Calculated properties

r²SCAN predicts that La3 O3 S1 [R$\bar{3}$, no. 148] has a strongest infrared line wavenumber of 290 cm-1, an I$_{IR}$ of the strongest band of 1816 km/mol, a total intensity of the IR-active modes of 6937 km/mol and a maximum polar-mode LO frequency ω$_{LO}$ of 494 cm-1.
r²SCAN gives F5 O1 Sr1 V1 [Pbcm, no. 57] a strongest infrared line wavenumber of 556 cm-1, an I$_{IR}$ of the strongest band of 734 km/mol, a total intensity of the IR-active modes of 2825 km/mol and a maximum polar-mode LO frequency ω$_{LO}$ of 1101 cm-1.